{"formula": "fluorinated m-HfO2(-111) with 18.3 F/nm²", "case": "reaction HfH3* + F* + SiH4(g) → HfH4* + SiH3F(g) at a top Hf atom (originally bonded to 6 F; already out on the surface, 6.3 Å from its lattice site), 1.31 nm² cell of a rebuilt version of the surface", "xc": "r2SCAN+rVV10", "remark": "not checked against measurements; includes a rearrangement of the surface; the last uptake includes an O atom's return to its site; the surface has many rebuilt forms, and lower ones may exist; the surface is metastable, as it has a lower form", "energy of reaction for ligand uptake [eV]": 0.98}